Simulation summary

CoCuInBi (Pmc21) by HSE06 => computed band gap 0.00 eV
HfZrTiS6, 2D sheet by TM => computed widest gap near the Fermi level 0.825 eV, computed gap between filled and empty levels 0.825 eV
GeSi2 (I41/amd), neutral interstitial hydrogen atom, in the germanium-rich limit, using a cell of 30 atoms by PET-OMat-S (machine-learned potential) => defect formation energy 1.27 eV
Zr3PtCu2Al3 (P-62m), (10-10) face, slab thickness = 22.7 Å by PBEsol => density of states within about 0.2 eV of the Fermi level 0.657 states/eV per atom
YRhGa (Pnma), neutral gallium vacancy, supercell of 24 atoms by r2SCAN => density of states within about 0.4 eV of the Fermi level 0.575 states/eV per atom
CeIrAlH2 (P63/mmc), neutral hydrogen vacancy, supercell of 30 atoms by PBEsol (remark: doubtful) => net spin moment of the cell 2.324 μB
Co2N (P-31m), (11-20) face, slab thickness = 9.3 Å by PBEsol => net moment 0.18 μB/atom
MgSc2SnO6 (R3), substitutional copper on the magnesium site, 1-in-4 replacement by HSE06 (remark: doubtful) => computed widest gap near the Fermi level 3.146 eV